tetragonal LaCuOTe (lanthanum copper oxytelluride) (P4/nmm, tetragonal)
functional: r2SCAN with independent particles and HSE06's gap, at 589 nm
birefringence at 589 nm (if below the direct band gap): 0.137
refractive index n at 589 nm (below the direct band gap): 3.00

orthorhombic AuAgK$_{2}$ (Amm2, orthorhombic)
functional: r²SCAN
computed E$_{g}$: 0.00 eV

orthorhombic ScSbO$_{4}$ (Cmmm, orthorhombic)
functional: r2SCAN+rVV10
magnetization M: 0.00 μB/atom

cristobalite-type boron arsenate
functional: r2SCAN+rVV10
magnetization M: 0.00 μB/atom